Computed values

| Crystal | Symmetry | Case | Theory | Remark | Result |
|---|---|---|---|---|---|
| gas-phase dissociation In(OiPr)2⁻ → In(OiPr) + OiPr⁻ | - | - | ωB97M-V//ωB97X-D3(BJ) | not checked against measurements | dissociation energy at 0 K 2.13 eV |
| α-quartz silica | - | aluminum–arsenic defect pair (Al_Si–As_Si), charge -1, spin 1/2, about C1 symmetry, nucleus: Al with 4 O at 1.72 to 1.75 Å, part of the defect, 3.15 Å from the atom with the most spin | HSE | this charge is never the stable one; the isotropic part lacks core polarization | aluminum-27 A-tensor principal value closest to zero -1.20 MHz; intermediate-magnitude principal component of A(²⁷Al) -1.68 MHz; principal ²⁷Al hyperfine coupling of largest magnitude -2.30 MHz |
| hafnium oxide | P2_1/c | baddeleyite cell with a < b < c and monoclinic angle 100°, strained equibiaxially in tension in (100), out-of-plane dimension free to relax | r²SCAN | - | in-plane Cauchy stress (σ1 + σ2)/2 under 5.2% biaxial strain 15.3 GPa; in-plane Cauchy stress (σ1 + σ2)/2 under 5.5% biaxial strain -5.68 GPa; in-plane Cauchy stress (σ1 + σ2)/2 under 6% biaxial strain -6.07 GPa |
| the gas-phase reaction BCl2(NiPr2) → BCl2 + NiPr2 | - | - | a collision-limit estimate on CCSD(T)//PBE0-D3(BJ) | not checked against measurements | log₁₀ of the upper-bound high-pressure-limit rate coefficient in s⁻¹ at 200 °C -35.6; log₁₀ of the upper-bound high-pressure-limit rate coefficient in s⁻¹ at 300 °C -25.8; log₁₀ of the upper-bound high-pressure-limit rate coefficient in s⁻¹ at 400 °C -18.9 |
| diamond cubic silicon | - | nickel substitutional (Ni_Si), charge +1, spin 1/2, about C3v symmetry, nucleus: Si with 1 Ni at 2.29 Å and 3 Si at 2.35 to 2.39 Å, 2.29 Å from the atom with the most spin, mean of 3 alike | HSE | sensitive to the k-mesh; rough, as it's sensitive to the k-mesh; the isotropic part lacks core polarization | ²⁹Si principal hyperfine coupling constant (smallest in magnitude) -4.52 MHz; intermediate-magnitude principal value of the ²⁹Si hyperfine tensor -6.29 MHz; largest-magnitude principal component of A(²⁹Si) -14.6 MHz |
| clean, distorted cubic TaN(100) surface | - | As atom (in AsH2; bonded to 2 H, and to 2 Ta of the surface) of reacted AsH3 (split into AsH2 (on Ta) and H (on Ta)), areal coverage of 0.65 per square nanometer | RPBE ΔSCF on r2SCAN+rVV10 geometries | not checked against measurements; the thin slab distorts; the surface is metastable, as it has a lower form; the slab is probably too thin, so it may be 0.4 eV off; other products may be lower | As 3d5/2 binding energy shift relative to As bonded to 3 H in gas-phase AsH3, with the work function of the adsorbate-free surface added -3.86 eV |
| CCCHCHCC_ads on molybdenum (321) | - | - | rev-vdW-DF2 | - | smallest bond length between C of the adsorbate and Mo of the surface 2.04 Å; maximum C-C bond length within the adsorbate 1.44 Å; d(C–H) in the adsorbate 1.09 Å |
| wurtzite Al0.75Sc0.25N with Ge on 18.8% of the cation sites and compensating vacancies on 6.25% of the cation sites | - | stress-free, one quasi-random Al24Sc12Ge9N48 cell, uniform polarization reversal through the layered hexagonal structure | GGA-PBEsol | not checked against measurements | transition-state energy for polarization switching, relative to the initial polar state 124.6 meV per formula unit; energy difference between the reversed and initial states at fixed dopant positions 10.4 meV per formula unit; half of the polarisation reversal 2P_s along the c-axis 108.7 μC cm⁻² |
| amorphous Ta2O5 with 4.7 OH per nm² | - | reaction O-[C4H12NSi]* + Ru(EtCp)2 → O-Ru(EtCp)* + [C4H12NSi]EtCp (Ru(EtCp)2 = bis(ethylcyclopentadienyl)ruthenium) at a full inhibitor layer of bis(dimethylamino)dimethylsilane (bound by SiMe2(NMe2)2 + H* → SiC4H12N* + C2H7N; 3.1 per nm²), 1.27 nm² cell, gas at 10 Pa | transition-state theory on HSE06-D3(BJ)//r2SCAN+rVV10 | not checked against measurements; from a constrained structure, not a true saddle; one patch of a glass that a learned potential made; the final products' energy is unknown; the slab has a lower form; with estimated vibrations | log10(net TOF / s⁻¹) at 150 °C, without competing reactions -68.0; log10(net TOF / s⁻¹) at 250 °C, without competing reactions -55.5; log10(net TOF / s⁻¹) at 350 °C, without competing reactions -46.9 |
| YAG (Y3Al5O12) | Ia-3d | Sn on Y's site | HSE | the host's gap may be too narrow; this method missed its lab check | ε(1+/1-) − Ev 3.90 eV; Ec − ε(1+/1-) 2.40 eV |
| gas-phase reaction Mg(thd)2 + H2O → Mg(OH)(thd) + Hthd | - | thd: 2,2,6,6-tetramethyl-3,5-heptanedionato | ωB97M(2)//PBE0-D3(BJ) | not checked against measurements | reaction enthalpy at 298 K 138.4 kJ mol⁻¹ |
| amorphous InGaZnO4 with 6.9 OH groups/nm² | - | Si atom (bonded to 3 H and N, and to O of the surface) of intact adsorbed SiH3(NMe2), areal coverage of 0.86 per square nanometer | r2SCAN on r2SCAN+rVV10 geometries | one small patch, and a learned potential made the glass; the surface is metastable, as it has a lower form; partly dissociated, with a bond stretched by over 18% | ground-state q_Bader(Si) 2.80 e; Si Bader charge (core-hole state, incl. hole charge) 2.14 e; change in adsorbate Bader electron population from the ground state to the core-hole state (overestimates electron transfer) 0.26 |